Ni₂Ti₁₃ (P1̄) by PET-OMat-S (machine-learned potential) => lowest optical phonon at the zone centre (negative if imaginary) 39.82 cm⁻¹